Calculated properties

| crystal | symmetry | theory | elastic constant C33 [GPa] | elastic constant C44 [GPa] | Poisson's ratio (Hill average) | longitudinal speed of sound in a polycrystal [km/s] | transverse speed of sound in a polycrystal [km/s] | elastic Debye temperature [K] |
|---|---|---|---|---|---|---|---|---|
| Cs4SeTe | R-3m | PBEsol | 18.13 | 5.27 | 0.337 | 2.171 | 1.076 | 96.26 |